Relaxed structures from a DFT study of a free-standing (100) film of 6 cation layers cut from polar orthorhombic (Pca21) Hf0.5Zr0.5O2; polar axis c, Hf and Zr in alternate planes, bare

They can include metastable forms, forms that only their symmetry keeps from distorting, and reference structures, such as a clean host or a free molecule. Many lattices were held, and may come from another functional. Learned potentials proposed many of the starting structures, and made any amorphous part.

A film (6 Hf, 24 O and 6 Zr atoms), relaxed in r2SCAN+rVV10:
36
Lattice="5.0387 0 0 0 5.0614 0 0 0 29.5" pbc="T T F"
O 4.849 0.831 7.018
O 2.331 3.152 7.236
Zr 1.097 4.652 7.894
Hf 3.648 1.982 8.176
O 4.889 3.434 8.762
O 2.531 0.456 9.089
O 0.031 0.813 9.645
O 2.735 2.834 9.989
Zr 3.964 4.388 10.548
Hf 1.455 1.6 10.91
O 0.228 3.141 11.424
O 2.525 0.07 11.872
O 5.026 0.486 12.276
O 2.318 2.454 12.691
Zr 1.065 4.004 13.218
Hf 3.581 1.19 13.605
O 4.809 2.746 14.097
O 2.506 4.731 14.575
O 0.007 0.094 14.944
O 2.72 2.056 15.369
Zr 3.975 3.597 15.898
Hf 1.466 0.784 16.281
O 0.226 2.338 16.789
O 2.551 4.345 17.238
O 0.015 4.753 17.65
O 2.341 1.675 18.034
Zr 1.071 3.181 18.597
Hf 3.598 0.415 18.946
O 4.829 1.945 19.516
O 2.458 4.044 19.863
O 4.987 4.352 20.425
O 2.644 1.396 20.694
Zr 3.894 2.811 21.376
Hf 1.411 0.149 21.54
O 0.179 1.599 22.265
O 2.633 3.971 22.482
